DFT results

| compound | space group | functional | result |
|---|---|---|---|
| RbNaLiMn3P3 | P4mm, #99 | the RPA on the spins' coupling (on r²SCAN+U's orbitals) | RPA energy difference ΔE = E(AFM) − E(FM) -438 meV per magnetic atom |
| tetradymite-type Bi2Te2Se | R-3m, #166 | r²SCAN+rVV10 | cell volume per atom 33.1 A^3/atom |